DFT results

HSE06 hybrid DFT predicts that a nearest-neighbor V_Si–F_i pair in 4H-SiC (4H polytype, charge 0, spin 3/2, on the hexagonal site of Si, about Cs symmetry, nucleus: C with 4 Si at 1.87 to 1.89 Å, 2.86 Å from the atom with the most spin, mean of 2 alike) (remark: a state with opposed spins is lower; not HSE06's ground state) has a ¹³C hyperfine tensor eigenvalue with the smallest absolute value of 6.27 MHz, a ¹³C hyperfine principal value A_2 (intermediate in magnitude) of 6.32 MHz, a largest-magnitude principal value of the ¹³C hyperfine tensor of 10.8 MHz and a core contribution to A_iso(¹³C) of -1.34 MHz.

HSE06 hybrid DFT gives a nearest-neighbor C_Si–Cu_i pair in α-quartz SiO2 (charge 0, spin 1/2, about C2 symmetry, nucleus: C with 2 O at 1.28 Å and 1 Cu at 1.91 Å, part of the defect, 1.91 Å from the atom with the most spin) a ¹³C hyperfine tensor eigenvalue with the smallest absolute value of 322 MHz, a ¹³C hyperfine principal value A_2 (intermediate in magnitude) of 330 MHz, a largest-magnitude principal value of the ¹³C hyperfine tensor of 372 MHz and a core contribution to A_iso(¹³C) of -9.58 MHz.